DFT results

Mg4SeO3 (Pm-3m, no. 221) | PBEsol (remark: doubtful: the cell and its end members may not have kept one structure) | energy of mixing from MgO and MgSe in the Fm-3m structure 518.2 meV/atom
Mg4Se3O (Pm-3m, no. 221) | LDA (remark: doubtful: the cell and its end members may not have kept one structure) | energy of mixing from MgO and MgSe in the Fm-3m structure 359.0 meV/atom